With r2SCAN-D4//ωB97X-D3(BJ), we obtain for the reactant complex of the gas-phase protolysis Ir(NH2)F5 + NH3 → Ir(NH2)2F4 + HF (quartet) (remark: not checked against measurements; strong spin-orbit coupling is left out) a ΔH_298 with respect to the isolated reactants of -18.0 kJ mol⁻¹.
Calculations on an extra Ta atom in fluorosilicate glass (SiOF) with 7% F (charge +3, mean over cells' lowest sites) with r2SCAN meta-GGA (remark: the glass is a bond-switching model) yield a Bader charge of Ta of 2.76 e and a total magnetization of 0.7 μ_B.
Calculations on H at an interstitial site near the interface between (1-100)-oriented 4H-SiC and its SiO<sub>2</sub> overlayer (1.8 Å into the 4H-SiC from interface 2, bonded to 1 Si at charge +1, bonded to 1 Si at charge -1) with HSE06 hybrid DFT (remark: one site in one model; includes a wider rearrangement of the stack; involves a charge that breaks a bond of the interface's own; the defect moves or rebonds away from this site; this method missed its lab check; includes rebonding) yield an E<sub>opt</sub>(0 → +1) above E<sub>V</sub> of 4H-SiC of -0.19 eV, an E(q = +1, geometry of q = 0) − E(q = +1, relaxed geometry) of 1.10 eV and a mass-weighted displacement ΔQ between charge states +1 and 0 of 5.3 amu^½ Å.
With harmonic transition-state theory on rev-vdW-DF2, we obtain for the reaction Al(iPr-amd)I2* → Al(iPr-amd)I* + I* on Al/Cu-terminated θ-CuAl2(101) (iPr-amd: N,N'-diisopropylacetamidinate) (remark: this method missed its lab check on barriers) a log10(k<sub>f</sub>/s⁻¹) at 200 °C of 11.6, a log10(k<sub>f</sub>/s⁻¹) at 300 °C of 11.8, a log10(k<sub>f</sub>/s⁻¹) at 400 °C of 11.9, a common logarithm of the rate constant of the back reaction in s⁻¹ per site, at 300 °C and unit coverages of 7.1 and a log10 of the reactive uptake coefficient per gas-surface collision at T = 300 °C of 0.0.
Calculations on the reaction O-Mo(NtBu)2(NMe2)* + H2O → O-Mo(NtBu)(NHtBu)(NMe2)(OH)* (addition across a double bond; following O-H* + Mo(NtBu)2(NMe2)2 → O-Mo(NtBu)2(NMe2)* + HNMe2; the grafted Mo is bonded to one O of the surface) on α-cristobalite SiO<sub>2</sub>(101) with 4.9 single Si-OH groups per nm² (1.63 nm² cell) with HSE06-D3(BJ)//r2SCAN+rVV10 (remark: not checked against measurements) yield an activation barrier relative to the adsorbed state of 0.73 eV, an apparent activation energy (TS relative to the separated reactants) of 0.01 eV and an activation energy for the back reaction of 0.38 eV.
Calculations on a Rh<sub>Ga</sub> center in monoclinic InGaZnO<sub>4</sub> (indium gallium zinc oxide) (#10) (Ga and Zn ordered in rows, charge 0, spin 1, about Cs symmetry, nucleus: Ga with 5 O at 1.90 to 2.08 Å, 3.07 Å from the atom with the most spin) with PBEsol on HSE06 geometries yield a ⁶⁹Ga quadrupole coupling constant of 9.74 MHz and a Voronoi spin population of the atom of -0.002 electrons.
With harmonic transition-state theory on optB88-vdW//rev-vdW-DF2, we obtain for the reaction Ir(MeCp)(chd)* → Ir(cyclo[C(CH2)CHCHCHCH])(chd)* + H* on Ir(211) precovered with 1.6 (MeCp) per nm² (1.82 nm² cell, chd: 1,3-cyclohexadiene) (remark: the same calculation in rev-vdW-DF2 missed its lab check on clean surfaces' barriers; may be too fast, as any rise to the separated fragments isn't counted) a log10(s<sub>r</sub>) at 300 °C, with s<sub>r</sub> the reactive sticking coefficient without blocking by the layer of 0.0.
Calculations on As on Ge's site next to Sb on Ge's site in diamond-cubic Ge (Fd-3m) (in its lowest form at each charge) with r2SCAN meta-GGA yield a relaxation volume ΔV<sub>rel</sub> of the 0 charge state of 14.7 Å3, a biaxial strain coefficient of the formation energy, (001) plane, tensile strain positive, charge state q = 0 of -86 meV/%, a lowest slope of formation energy vs. tensile strain among defect orientations, uniaxial stress along [110], charge 0 of -62 meV/% and a maximum ∂E<sub>form</sub>/∂ε over orientations, uniaxial tension along [110] with lateral relaxation, charge state 0 of -22 meV/%.
With HISS, we obtain for near-interface Si dangling bond (back bonds: 2 Si, 1 O) in Al<sub>2</sub>O<sub>3</sub> on Si(001) (0.6 Å into the Si from interface 2, the lower (001) face of Si against Al2O3, total charge 0, reaction: Si• + HCl → Si-Cl + H) (remark: one path at one site in one model; an end point may not be fully relaxed; not checked against measurements) a ΔE(∞), reactants and products each at infinite separation of 0.31 eV.
Calculations on O trapped at a vacancy of Nb in trigonal Nb<sub>2</sub>N (niobium subnitride) (#162) with RPBE on rescaled r2SCAN geometries (remark: not checked against measurements) yield a base-10 logarithm of the number of vacancies per host atom needed to bind half of the oxygen atoms at 100 °C of -17.5, a base-10 logarithm of the number of vacancies per host atom needed to bind half of the oxygen atoms at 400 °C of -10.1 and a base-10 logarithm of the number of vacancies per host atom needed to bind half of the oxygen atoms at 800 °C of -6.7.
With r2SCAN meta-GGA, we obtain for a La<sub>Mo</sub> center in hexagonal MoP (molybdenum monophosphide) (#187) (remark: not checked against measurements) a heat of solution of lanthanum (references: bulk La and bulk Mo) of 2.77 eV.
With DD-PBE0 on HSE06 geometries, we obtain for Zn on Ga's site next to a vacancy of P in zinc-blende GaP (F-43m) (charge +1, spin 1/2, about C3v symmetry, nucleus: Ga with 4 P at 2.36 to 2.39 Å, 3.68 Å from the atom with the most spin, mean of 6 alike) (remark: this charge is never the stable one) a Voronoi spin population of the atom of 0.007 electrons.
Calculations on a Cl atom (bonded to Al, and to Cu of the surface; Cl-Al 2.17 Å, Cl-surface Cu 2.56 Å; one of 2 alike) of intact adsorbed Al2Cl6 on bare Cu(111) surface (coverage 1.14 per nm²) with RPBE ΔSCF on r2SCAN+rVV10 geometries (remark: not checked against measurements; partly dissociated, with a bond stretched by over 18%; at best metastable, as a reacted form is lower) yield a Cl 2p3/2 BE shift (after adding the work function of the surface without adsorbates, reference: Cl attached to Al in Al<sub>2</sub>Cl<sub>6</sub> vapor) of -2.23 eV.
With HSE06 hybrid DFT, we obtain for the Lu<sub>Hf</sub>–Ta<sub>Hf</sub> complex in m-hafnium(IV) oxide (in its lowest form at each charge) (remark: the supercell may bias an open shell's anisotropy; not checked against measurements) a Fermi level above E<sub>V</sub> at which the stable charge state changes between +1 and 0, for a hydrostatic volume change of -1.5% of 0.304 eV, a Fermi level above E<sub>V</sub> at which the stable charge state changes between +1 and 0, for a hydrostatic volume change of +1.5% of 0.317 eV, an ε(+1/0) − E<sub>VBM</sub> at -2% biaxial (001) strain of 0.320 eV, an ε(+1/0) − E<sub>VBM</sub> at +2% biaxial (001) strain of 0.341 eV, a Fermi level above E<sub>V</sub> at which the stable charge state changes between +1 and 0, at -1% strain under uniaxial stress along [100] of 0.311 eV and a Fermi level above E<sub>V</sub> at which the stable charge state changes between +1 and 0, at +1% strain under uniaxial stress along [100] of 0.300 eV.
Calculations on 3C-SiC (space group F-43m) doped with 1.5×10²¹ cm⁻³ Mn occupying 3.12% of the C sites (periodic array of neutral dopants, at the undoped r2SCAN lattice, site symmetry m, no spin-orbit coupling) with HSE06 on r2SCAN geometries (remark: not checked against measurements; another form is close in energy, and other methods may prefer it; one dopant per cell can't show mixed charge states) yield a number of free carriers per dopant atom in the host bands of 0.00.
With LAK on r2SCAN geometries, we obtain for an O atom (bonded to 1 Ga and 2 Zn; 2.92 Å from the defect) at interstitial H (charge +1; as a hydroxyl; nearest metals Zn at 2.4 Å, Zn at 2.5 Å, Zn at 2.5 Å, Ga at 3.0 Å and Zn at 3.0 Å) in gallium zinc oxide (amorphous, 1 Ga per 1 Zn) (remark: such values missed their lab check; a learned potential made the glass) a ¹⁷O quadrupolar coupling constant C_Q of 4.49 MHz.